Simulation summary

SevenNet-0 (machine-learned potential) run on Pt₃Cu₅ in P2/m, no. 10 finished: atomic volume = 13.5 Å³/atom
GGA-PBE run on Zr₃CN in R3c, no. 161, under biaxial strain of +1% in the (101̄0) plane finished: atomic volume = 15.2 Å³/atom